Simulation summary

r²SCAN on r²SCAN+rVV10 geometries gives the reaction Si-O + HBr → Si-Br + H-O of one molecule with one Si-O bond in phosphosilicate glass (PSG) with P:Si = 1:8 (Si₃₂P₄O₇₄ model) (breaking one 1.63 Å bond, chosen for its low saddle-point energy, between an attacked Si with 4 O ligands and a leaving O linking 2 Si at an angle of 126°) (remark: not checked against measurements; the glass is a bond-switching model) an energy of the molecule beside the bond before it reacts (relative to the free gas and the empty glass) of -0.06 eV.

r²SCAN+rVV10 predicts that the reaction Si-N + NH3 → Si-NH2 + H-N of one molecule with one Si-N bond in Si₃N₄ in the amorphous state (for one representative 1.74 Å Si–N bond, attacked Si coordinated by 4 N, leaving N by 3 Si, at 118° and 124° to the breaking bond) (remark: not checked against measurements; a learned potential made the glass; other bonds change too) has an energy of the molecule beside the bond before it reacts (relative to the free gas and the empty glass) of 1.63 eV.

r²SCAN on r²SCAN+rVV10 geometries gives the reaction Hf-O + H2 → Hf-H + H-O of one molecule with one Hf-O bond in HfO₂ in the amorphous state (for a single typical 2.17 Å bond, target Hf 7-fold coordinated by O, leaving O 4-fold by Hf at 101°, 106° and 130° to the bond) (remark: not checked against measurements; a learned potential made the glass; the search is unsure in glasses with a metal) an energy of the molecule beside the bond before it reacts (relative to the free gas and the empty glass) of 0.51 eV.

rev-vdW-DF2 on r²SCAN+rVV10 geometries predicts that the reaction Si-O + H2O → Si-OH + H-O of one molecule with one Si-O bond in ordinary-density a-SiO₂ constructed with a bond-switching algorithm (attack on Si bonded to 4 O, cleaving one 1.64 Å bond to O that bridges 2 Si at 143°, site chosen for low product energy) (remark: not checked against measurements; the glass is a bond-switching model) has an energy of the molecule beside the bond before it reacts (relative to the free gas and the empty glass) of -0.18 eV.

r²SCAN+rVV10 gives the reaction Si-H + NH3 → Si-NH2 + H2 of one molecule with one Si-H bond in hydrogenated amorphous silicon carbonitride (a-SiCN:H, 39 at.% H, Si₃₆N₂₂C₂₈H₅₄ cell) (for a single site chosen for its low-energy transition state, bond length 1.49 Å, the Si under attack bound to 1 H, 1 N and 2 C and the departing H to 1 Si) (remark: not checked against measurements; the glass is a bond-switching model) an energy of the molecule beside the bond before it reacts (relative to the free gas and the empty glass) of -0.61 eV.

PBE0-D3(BJ) on r²SCAN+rVV10 geometries predicts that the reaction Si-C + NH3 → Si-NH2 + H-C of one molecule with one Si-C bond in hydrogenated amorphous silicon carbonitride (SiCN:H) with 21% H (modelled as Si46N32C26H28) (at one 1.91 Å bond picked for a low product, with the attacked Si bonded to 2 N and 2 C, and the leaving C to 1 H and 3 Si at angles of 84°, 114° and 122° to the bond) (remark: not checked against measurements; the glass is a bond-switching model; this glass's gap and easiest reactions may be those of defects) has an energy of the molecule beside the bond before it reacts (relative to the free gas and the empty glass) of 0.38 eV.

r²SCAN+rVV10 predicts that the reaction Si-O + H2O → Si-OH + H-O of one molecule with one Si-O bond in Hf₂Si₂O₅N₂ in the amorphous state (attack at Si bearing 3 O and 1 N, leaving O 2-fold coordinated by Si with a 132° bond angle, one 1.62 Å bond chosen for low TS and product energies) (remark: not checked against measurements; a learned potential made the glass; other bonds change too; the search is unsure in glasses with a metal; includes a lasting rearrangement of the glass) has an energy of the molecule beside the bond before it reacts (relative to the free gas and the empty glass) of -1.50 eV.

rev-vdW-DF2 on r²SCAN+rVV10 geometries gives the reaction Si-H + H2O → Si-OH + H2 of one molecule with one Si-H bond in silicon-rich hydrogenated amorphous silicon nitride (SiN:H) with 13% H (modelled as Si52N56H16) (at one 1.49 Å bond picked for a low transition state, with the attacked Si bonded to 1 H, 2 N and 1 Si, and the leaving H to 1 Si) (remark: not checked against measurements; the glass is a bond-switching model) an energy of the molecule beside the bond before it reacts (relative to the free gas and the empty glass) of 0.01 eV.

PBE0-D3(BJ) on r²SCAN+rVV10 geometries gives the reaction P=O + NH3 → P(NH2)-OH of one molecule with one P=O bond in Si₂₈B₆P₄O₇₅ model of BPSG with three B and two P for every 14 Si (at one 1.46 Å bond picked for a low product, with the attacked P bonded to 4 O, and the double bond's O to 1 P) (remark: not checked against measurements; the glass is a bond-switching model; other bonds change too) an energy of the molecule beside the bond before it reacts (relative to the free gas and the empty glass) of -1.51 eV.

r²SCAN on r²SCAN+rVV10 geometries gives the reaction Mg-O + H2O → Mg-OH + H-O of one molecule with one Mg-O bond in MgSiO₃ in the amorphous state (at one 1.97 Å bond picked for a low transition state and for a low product, with the attacked Mg bonded to 4 O, and the leaving O to 1 Si and 2 Mg at angles of 91° and 141° to the bond) (remark: not checked against measurements; a learned potential made the glass; other bonds change too; the search is unsure in glasses with a metal) an energy of the molecule beside the bond before it reacts (relative to the free gas and the empty glass) of -1.35 eV.

rev-vdW-DF2 on r²SCAN+rVV10 geometries gives the reaction Si-OH + HF → Si-F + H2O of one molecule with one Si-OH bond in amorphous SiO2 with one OH group to six Si (modelled as Si36O75H6) (at one 1.61 Å bond picked as typical, with the attacked Si bonded to 4 O, and the leaving O to 1 H and 1 Si at an angle of 124° to the bond) (remark: not checked against measurements; the glass is a bond-switching model) an energy of the molecule beside the bond before it reacts (relative to the free gas and the empty glass) of -0.56 eV.

r²SCAN+rVV10 gives the reaction La-O + NH3 → La-NH2 + H-O of one molecule with one La-O bond in LaAlO₃ in the amorphous state (for one 2.79 Å bond chosen for a low-energy transition state, attacked La bonded to 6 O, leaving O bonded to 4 La at 87°, 127° and 130° to that bond) (remark: not checked against measurements; a learned potential made the glass; other bonds change too; the search is unsure in glasses with a metal) an energy of the molecule beside the bond before it reacts (relative to the free gas and the empty glass) of -0.92 eV.

r²SCAN on r²SCAN+rVV10 geometries gives the reaction Si-Si + NH3 → Si-NH2 + H-Si of one molecule with one Si-Si bond in hydrogenated amorphous silicon carbide (a-SiC:H, 42 at.% H, Si₄₀C₄₄H₆₀ cell) (Si–Si scission at a site chosen as representative, 2.21 Å bond, target Si bound to 1 H, 2 C and 1 Si, leaving-group Si to 3 C and 1 Si at 88°, 100° and 115° to the cleaved bond) (remark: not checked against measurements; the glass is a bond-switching model) an energy of the molecule beside the bond before it reacts (relative to the free gas and the empty glass) of 0.18 eV.

r²SCAN+rVV10 gives the reaction Si-O + HF → Si-F + H-O of one molecule with one Si-O bond in organosilicate glass (SiCOH) with CH2 as a quarter of its bridges (modelled as Si32C16O48H32) (at one 1.62 Å bond picked as typical, with the attacked Si bonded to 4 O, and the leaving O to 2 Si at an angle of 144° to the bond) (remark: not checked against measurements; the glass is a bond-switching model) an energy of the molecule beside the bond before it reacts (relative to the free gas and the empty glass) of -0.51 eV.

PBE0-D3(BJ) on r²SCAN+rVV10 geometries predicts that the reaction Si-O + NH3 → Si-NH2 + H-O of one molecule with one Si-O bond in OSG network (SiCOH) of composition Si₂₂C₂₂O₃₃H₆₆ with as many CH3 groups as silicon atoms (attack at Si bearing 3 O and 1 C, leaving O 2-fold coordinated by Si with a 128° bond angle, one 1.65 Å bond chosen for low TS and product energies) (remark: not checked against measurements; the glass is a bond-switching model) has an energy of the molecule beside the bond before it reacts (relative to the free gas and the empty glass) of -0.19 eV.

PBE0-D3(BJ) on r²SCAN+rVV10 geometries gives the reaction Si-O + H2O → Si-OH + H-O of one molecule with one Si-O bond in FSG dielectric (SiOF) with [F] = 7 at.% (Si₃₆F₈O₆₈) (single reaction site chosen for low ETS and low E_product, 1.63 Å bond, first shell of attacked Si: 4 O, of leaving O: 2 Si, θ(Si–O–Si) = 123°) (remark: not checked against measurements; the glass is a bond-switching model) an energy of the molecule beside the bond before it reacts (relative to the free gas and the empty glass) of -0.32 eV.